Simulation summary

- tetragonal Fe₂CoNi (110) surface (P4/mmm, No. 123), 8.1 Å film: LDA (remark: doubtful: the cells may differ in a second way, such as a distortion that only some of them made, so their differences needn't come from the stated change) N(E) within ~0.2 eV of EF 0.946 states/eV per atom, spin polarization ratio near the Fermi energy -63.17 %